Calculated properties

Calculations on the dissociation of adsorbed AlCl3 into adsorbed AlCl2 and Cl on PF3-precovered Al/Rh-terminated RhAl(110) (3.0 PF3/nm²) (slab cell with a surface area of 1.01 nm²) with harmonic transition-state theory on RPBE//rev-vdW-DF2 (remark: the layer rearranges into a higher form than its reference, and a lower one may exist; no saddle was found on the path; may be too fast, as any rise to the separated fragments isn't counted) yield a log10(k_f/s⁻¹) at 200 °C of 8.9, a log10(k_f/s⁻¹) at 300 °C of 9.8, a log10(k_f/s⁻¹) at 400 °C of 10.4 and a log10 of the unblocked reaction probability per gas-surface encounter at 300 °C (no blocking by the layer) of -3.5.
Calculations on an O atom (bonded to 4 Zn; 2.53 Å from the defect) at interstitial H (charge +1; as a hydroxyl; nearest metals Zn at 2.4 Å, Zn at 2.4 Å, Zn at 2.4 Å, Ga at 2.6 Å and Zn at 2.8 Å) in amorphous Ga-Zn oxide (Ga:Zn = 1:2) with LAK on r2SCAN geometries (remark: such values missed their lab check; a learned potential made the glass; includes a lasting rearrangement of the glass) yield a C_Q (e²qQ/h) of ¹⁷O of -1.32 MHz.
With PBE0-D3(BJ)/SMD//B3LYP-D4, we obtain for the aqueous GeH2(SiH3)-SiH3 + OH⁻ reaction (Ge–Si cleavage, SiGe cluster model) (microsolvated by 6 additional H2O, c(etchant) = 1 mol/L, direct path without an adduct) (remark: this method missed its lab check) a relative Gibbs energy of the pre-reactive complex (25 °C, separated reactants as zero) of 32.1 kJ mol⁻¹, an intermediate free energy referenced to the free reactants (bond broken, entering group bonded to the centre, 25 °C) of 106.2 kJ mol⁻¹, a TS2 free energy referenced to the free reactants (H-transfer step, T = 25 °C) of 116.2 kJ mol⁻¹ and a product-complex free energy at 25 °C, referenced to the free reactants of 31.6 kJ mol⁻¹.
Calculations on α-quartz SiO2(10-10) with 7.6 vicinal silanols per nm², after adsorbing 6.1 HCl per nm² (1.31 nm² slab cell) with HSE06//r2SCAN+rVV10 yield a vacuum level shift relative to the unmodified surface, referenced to the electrostatic potential deep in the slab of 0.73 eV.
Calculations on Cu substituting for Ir at the metastable form of the coincidence interface of IrAl(110) with O-terminated α-quartz SiO2(0001) (substitutional at the Ir site under greatest compression, 1.27 nm² per solute, 10:6 supercell matching, rotation 0°, in-plane strain in SiO2 of 1.4% and -0.6%) with r2SCAN meta-GGA (remark: not checked against measurements; an idealized interface, with no sites tried inside the SiO2; the partner has distorted; the clean interface may be only metastable; the host has moments that may be an artifact) yield an energy change on moving the solute from a substitutional site in bulk IrAl to the segregation site of -0.63 eV.
Calculations on initially bare amorphous InGaZnO4, after adsorbing 3.4 HF per nm² (1.16 nm² cell) with r2SCAN+rVV10 (remark: a rebuilt layer, which a real surface needn't reach; from a provisional projection; one patch of a glass that a learned potential made) yield a mean ICOHP of the intact back bonds to Ga, In, Zn before the modification (surface O bonded to 1 H of the added atoms) of -4.39 eV and a mean ICOHP of the intact back bonds to Ga, In, Zn after the modification (surface O bonded to 1 H of the added atoms) of -3.41 eV.
Calculations on 5-ML MoSe2 with AbA/BcB/AbA/CaC/AbA interlayer registry (site order: bottom to top, uppercase = anion) with optB86b-vdW (remark: not checked against measurements) yield a lattice constant a (taken from the isolated layer and kept fixed) of 3.291 angstrom, a potential step (top vacuum minus bottom vacuum) of 0.0 mV and an OOP 2D polarization (positive when pointing up) of 0.000 pC/m.
Calculations on the surface reaction MoF5_ads → MoF4_ads + F_ads on Mo(110) with 7.1 × 10¹⁴ cm⁻² of preadsorbed CH3 (slab cell with a surface area of 1.12 nm²) with harmonic transition-state theory on optB88-vdW//rev-vdW-DF2 (remark: the same calculation in rev-vdW-DF2 missed its lab check on clean surfaces' barriers; the layer rearranges into a higher form than its reference, and a lower one may exist; the barrier may be too high, as the path starts above the reactants' lowest state; may be too fast, as any rise to the separated fragments isn't counted) yield a log10(k_f/s⁻¹) at 200 °C of 7.6, a log10(k_f/s⁻¹) at 300 °C of 8.5 and a log10(k_f/s⁻¹) at 400 °C of 9.2.
With HISS, we obtain for carbon on the oxygen site near the interface of a-Al2O3 on a-In3GaZn2O8 (2.3 angstroms inside the In3GaZn2O8 (amorphous) from interface 1) (remark: one site in one model; the glass itself may hold the carrier; a nearby site is lower; a lower state of another sort isn't counted; includes a wider rearrangement of the stack; an unsure charge correction; the same calculation in HSE06 missed its lab check) a +6/+4 trap level above the valence band edge of amorphous In3GaZn2O8 of 3.16 eV.
Calculations on Ag_{Zn} in MgZnSe2 (P-4m2, No. 115) (ordered phase of the alloy) with r2SCAN+rVV10 with HSE06 band edges (remark: a further charge may be stable; this method missed its lab check) yield an upper limit of the stable charge-state range of 0.00 e and a lowest stable defect charge state of -1 e.
Calculations on acid hydrolysis of the Sn–O bond in the SnO2 cluster model Sn(OH)3-OSn(OH)3 by aqueous H3O⁺ (microsolvated by 3 additional H2O, c(etchant) = 1 mol/L, bond hydrolysis) with r2SCAN-D4/SMD//B3LYP-D4 (remark: this method missed its lab check; the metal has fewer neighbors than in many solids, so may react far more easily than its film; the metal may hold too few waters; ωB97M-V's barriers on metals are below measured ones; forms with a further bridge, which can be much lower, were left out) yield a maximum Gibbs energy rise from the reactants or any minimum to a later transition state at 25 °C of 44.6 kJ mol⁻¹ and a log10 of the Eyring rate constant per bond (s⁻¹) at 25 °C and 1 M etchant of 5.0.
With r2SCAN+rVV10, we obtain for the reaction Ti(NMe2)4 → Ti(NMe2)3* + NMe2* (dissociative adsorption) on pristine Pd(111) surface (in-plane supercell area 1.05 nm²) (remark: not checked against measurements; r2SCAN+rVV10's magnetism here may be an artefact) an E_ads of the unreacted molecule (negative = bound) of -3.05 eV, a ΔE_rxn from the separated reactants to the product of -2.32 eV and a reaction energy relative to the separated reactants, product at the best site found of -2.90 eV.
With ωB97M-V//ωB97X-D3(BJ), we obtain for the gas-phase oxidative addition Rh(EtCp) + HF → RhH(EtCp)F (remark: this method missed its lab check on activation energies) a 298 K activation enthalpy for the triplet channel measured from the separated-reactant asymptote of 46.1 kJ mol⁻¹.
With r2SCAN on HSE06 geometries, we obtain for Ir_{i} in 4H-SiC (4H polytype, charge 0, spin 1/2, about C1 symmetry, nucleus: C with 4 Si at 1.82 to 2.06 Å and 1 Ir at 2.15 Å, 3.36 Å from the atom with the most spin) (remark: in a test radical the isotropic part was over 25% off the all-electron value) a ¹³C Fermi contact term a of 5.31 MHz and a b(¹³C) (where A∥ = a + 2b) of 6.56 MHz.
With ωB97M-V//r2SCAN+rVV10, we obtain for the reaction Ni(Me2amd)2* → Ni vacancy + Ni(Me2amd)2(g) (Me2amd = N,N'-dimethylacetamidinate) at a top Ni atom (originally bonded to 5 F) on NiF2(110) surface (1.20 nm² slab cell) (remark: not checked against measurements; crowded by its periodic images) an etch product desorption energy of 4.77 eV.
With ωB97M-V/C-PCM//B3LYP-D4, we obtain for the aqueous cleavage of the Si-H bond of SiH(NH2)2-H (a cluster model of hydrogen-rich nitride or polysilazane) by water (in neat water with 3 additional explicit waters, associative route) (remark: this method missed its lab check; the change with temperature is unreliable; another path, with a much lower barrier, may be taken instead) a log10 of the Eyring rate constant per bond (s⁻¹) in pure water at 80 °C of 0.3 and a log10 of the Eyring rate constant per bond (s⁻¹) in pure water at 160 °C of 1.2.